First-principles data

monoclinic BiLi2SbTe4 (P2/m, No. 10) by DFT-r2SCAN → avg. NN distance at the Te site (6 neighbors) 3.084 Å
cubic CdOSc3 (Pm-3m, No. 221) by MS1 → formation enthalpy -1.48 eV atom⁻¹